DFT results

crystal & space group & case & theory & remark & result \\
\hline
rhombohedral ZnNiLa2S6 & R-3, No. 148 & - & PET-OMAD-S (machine-learned potential) & - & modulus of rigidity (Hill average) 21.10 GPa; Hill Young's modulus E_H 57.93 GPa; elastic stiffness constant C11 126.8 GPa; elastic stiffness constant C12 73.48 GPa; elastic stiffness constant C13 56.58 GPa; elastic stiffness constant C33 82.52 GPa \\
tetragonal Al2PSb & P-4m2, No. 115 & - & B3PW91 & - & calculated direct band gap 1.673 eV \\
orthorhombic AlB3P4 & Imm2, No. 44 & - & rev-vdW-DF2 & - & cell volume per atom 16.4 Å³ per atom \\
orthorhombic GeSiO4 & Fmmm, No. 69 & - & PBE & doubtful: it includes the strain energy of another functional's geometry & enthalpy of formation -2.08 eV/atom \\
tetragonal Co4GdB4 & P42/nmc, No. 137 & [110] axis strained uniaxially by -1.2% & MACE-MPA-0 (machine-learned potential) & - & strain energy 1.506 meV per atom; tension-positive uniaxial stress -4.128 GPa \\
monoclinic Sn3SrO4 & Cm, No. 8 & - & rev-vdW-DF2 & - & calculated direct band gap 0.927 eV \\
cubic PtV6Si & Pm-3, No. 200 & under biaxial strain of -2.25% in the (001) plane & PET-OMat-S (machine-learned potential) & without LO-TO splitting & maximum zone-center phonon frequency (no LO-TO splitting) 356 cm⁻¹ \\
rhombohedral MgO & R-3m, No. 166 & +1.5% (0001) biaxial strain, out-of-plane dimension fixed & PBE & doubtful & direction-averaged hole mass m_h (harmonic mean) 1.327 m0 \\
orthorhombic AuNi3 & Imm2, No. 44 & - & EAM (force field) & - & cell volume per atom 12.5 Å³ per atom \\
monoclinic SnGe2Si3N8 & Pm, No. 6 & [001] axis strained uniaxially by +2% & PBE & - & cell volume per atom 12.3 Å³ per atom \\
cubic PtTiMo6 & Pm-3, No. 200 & - & PBEsol & - & ρ 11.09 g/cm3; avg. NN distance r_NN 2.536 angstrom; lattice parameter a 4.968 angstrom; mean distance d_avg of the 12 nearest atoms from the Ti site 2.771 angstrom \\
orthorhombic CoFeB & Amm2, No. 38 & - & LAK & doubtful & cell volume per atom 9.4 Å³ per atom \\
hexagonal ReTaS2Te2 & P-6m2, No. 187 & - & PBE & doubtful: it includes the strain energy of another functional's geometry & enthalpy of formation -0.39 eV/atom \\
trigonal Ga2In2N3As & P3m1, No. 156 & pressurized to 2 GPa & r2SCAN+D3(BJ) & doubtful: the k-mesh, or the interpolation on it, may be too coarse & near-Fermi-level density of states (DOS, window half-width ≈ 0.2 eV) 0.164 states/eV per atom \\
zinc-blende FeN & - & +2.4% (001) biaxial strain, out-of-plane dimension fixed & PBEsol & - & lowest ω_opt(Γ) (< 0 if imaginary) 608.0 cm⁻¹ \\
rhombohedral GeSb2Se4 & R-3m, No. 166 & - & r2SCAN & doubtful: it includes the strain energy of another functional's geometry & relative energy vs. the I-4m2 polymorph 157.7 meV per atom \\